Ho2Si2O7 (P21/c): calculated and measured properties

Density: calculated: DFT-r2SCAN 6.65 g/cm³ | experiment: 5.76 g/cm³ (type D (monoclinic), powder, 293 K, pycnometer); 5.82 g/cm³ (type D (monoclinic), powder, X-ray density)